First-principles data

1. HfZr$_{2}$CrC$_{4}$ (P1, no. 1), ordered P1 structure: r2SCAN net moment 0.25 μB per atom
2. C$_{4}$H$_{6}$N$_{4}$O$_{3}$S$_{2}$ (P$\bar{1}$, no. 2), under an applied pressure of 4 GPa: HSE06+D3(BJ) (remark: doubtful: the cell isn't fully relaxed) computed smallest direct gap 4.310 eV, hole mass (harmonic mean over directions) 4.892 m_e
3. C3I3N3 (R-3c), at 1.5 GPa: r2SCAN+rVV10 (remark: doubtful) hole mass (harmonic mean over directions) 2.202 m_e
4. Pb2CdSnS4 (Cmmm): PBEsol lowest optical phonon at the zone centre (negative if imaginary) 10.25 cm⁻¹, reflectance at 589 nm 46.52 %, refractive index at 589 nm 4.391, extinction coefficient at 589 nm 1.944, refractive index at 193 nm 1.043, extinction coefficient at 193 nm 1.808
5. Sc$_{4}$ZrO (C2/c, no. 15): MACE-MPA-0 (machine-learned potential) energy of formation -1.03 eV per atom
6. TiNb$_{5}$NiPt (Pmm2, no. 25), -1.5% (100) biaxial strain: r2SCAN lattice constant a 5.142 Å, lattice constant b 5.037 Å, lattice constant c 5.011 Å, density 9.803 g/cm³, mean distance to the nearest neighbour 2.574 Å, shortest distance from Pt to its first shell of neighbours 2.783 Å
7. Ta$_{2}$WMo$_{6}$ (C2/m, no. 12): TASK density of states within about 0.2 eV of the Fermi level 0.442 states/eV per atom
8. Ba$_{2}$CuInO$_{3}$S (P4/nmm, no. 129), applied [110]–[001] shear of +1.5%: MN15 median energy of the optical transitions 9.698 eV
9. NiAl$_{2}$ (C2/m, no. 12), -0.75% (100) biaxial strain: PBEsol volume 13.2 Å³ per atom
10. TiZrVTe$_{6}$ (Cm, no. 8), -0.8% (001) biaxial strain: r2SCAN+rVV10 volume 27.8 Å³ per atom
11. HfSnS$_{4}$ (P$\bar{3}$m1, no. 164): TASK (remark: doubtful) hole mass (harmonic mean over directions) 2.363 m_e
12. SrPdP$_{6}$ (C2/m, no. 12): r2SCAN volume 21.7 Å³ per atom